First-principles data

formula & space group & case & functional & result \\
\hline
Co3IrY2 & R-3m & - & PET-OMat-S (machine-learned potential) & cell volume per atom 15.9 A^3/atom \\
Xe & Fm-3m & 8 GPa & GAM & effective mass of electrons 0.42 m0 \\
InAu3Mn & P2_1/m & - & PBEsol & minimum optical phonon frequency ω_min at the Γ point (imaginary modes negative) 38.20 1/cm \\
Hg3Mg3Se5Te & C2/m & - & MACE-MPA-0 (machine-learned potential) & incompressibility 51 GPa \\
MoSrS3 & Pm-3m & - & rMS-RPBEl & cell volume per atom 21.8 A^3/atom \\
Ni2GeO4 & Fd-3m & -1.5% uniaxial strain along [110] & PBEsol & cell volume per atom 9.8 A^3/atom \\
Hg8SeTe7 & R3m & - & Stillinger-Weber (force field) & incompressibility 43 GPa \\
Pt5Rh & P4/mmm & biaxially strained by +3% in the (001) plane & PET-OMat-S (machine-learned potential) & cell volume per atom 15.6 A^3/atom \\